DFT results

| Compound | Symmetry | Theory | Result |
|---|---|---|---|
| N4 V3 | P63/mmc | the learned potential PET-OMATPES, at its own relaxed structure and not DFT's | MLIP-relaxed volume 11.37 Å3/atom; formation energy ΔE_f with structures relaxed and evaluated by a machine-learned interatomic potential -0.827 eV/atom; ΔE_MLIP vs. competing phases (all phases MLIP-relaxed) 309 meV/atom |
| Cr2 O7 W1 | Cm | DFT (r2SCAN) | formation energy -1.95 eV/atom |
| Li3Ni10Mn2O16 | P2221 | r2SCAN+U | net spin moment 0.00 μ_B/atom |
| ordered In0.25Al0.75As | P-43m | DFT (r2SCAN) | modulus of rigidity 40 GPa; modulus of elasticity in tension 101 GPa |